DFT results

| Crystal | Space group | System | Method | Result |
|---|---|---|---|---|
| MnVAs₂Br₂ | Pm, monoclinic | at a pressure of 1.5 GPa | PBE | density of states within about 0.2 eV of the Fermi energy 0.480 states/eV per atom; DOS spin polarization near E_F -9.87 %; largest atomic spin magnetic moment 2.685 μ_B |
| Pb3VO4F3 | R3 | - | PBE+U | enthalpy of formation -2.3 eV per atom |